Within r2SCAN+D3(BJ)-ATM, the (1 0 0) surface plane of ScCuOS (space group P4/nmm) (d_slab = 3.6 Å) is found to have a surface energy of 0.88 J/m².
Within HSE, the (110) surface of Sc5RuPd4 (space group P4/mmm) (9.1 Å film) (remark: doubtful: it includes the strain energy of another functional's geometry) is found to have a surface energy of 1.46 J/m².
Within r2SCAN+SOC, the (1 0 1) surface plane of potassium rhodium phosphide KRh2P2 (space group I4/mmm) (d_slab = 3.7 Å) is found to have a surface energy of 1.07 J/m².
The (1 1 0) surface plane of intermetallic Y3Ag2Al (space group P4/mmm) (d_slab = 7.5 Å) was studied in SOGGA (remark: doubtful: it includes the strain energy of another functional's geometry), where its surface energy equals 1.26 J/m².
The (1 0 0) surface plane of strontium calcium titanium oxide SrCaTi2O6 (space group I-42m) (d_slab = 8.1 Å) was studied in MACE-MPA-0 (machine-learned potential), where its surface energy equals 0.93 J/m².
Within PET-OMat-S (machine-learned potential), the (010) surface of Ga3Al2P4Sb (space group Imm2) (4.0 Å film) is found to have a surface energy of 0.55 J/m².
The (1 0 0) surface plane of lanthanum copper gold germanide LaCuAuGe2 (space group I-4m2) (d_slab = 8.5 Å) was studied in GGA-PBEsol, where its surface energy equals 1.31 J/m².
The (10-11) surface of Mg4Au2Sn (space group R-3m) (11.9 Å film) was studied in PET-MAD-S 1.6 (machine-learned potential), where its surface energy equals 0.89 J/m².
Within GGA-PBEsol, the (11-20) surface plane of cesium gallium bismuth hydride CsGaBiH (space group P3m1) (d_slab = 6.8 Å) is found to have a surface energy of 0.34 J/m².
Within PET-MAD-S 1.6 (machine-learned potential), the (1 1 0) surface plane of intermetallic PdAg8 (space group I4/mmm) (d_slab = 12.1 Å) is found to have a surface energy of 1.04 J/m².
The (1 0 1) surface plane of intermetallic VCr2Mn3 (space group P4/mmm) (d_slab = 8.0 Å) was studied in r²SCAN, where its surface energy equals 3.61 J/m².
Within GGA-PBEsol, the (001) surface of FeCoNi (space group Pnma) (11.2 Å film) is found to have a surface energy of 2.72 J/m².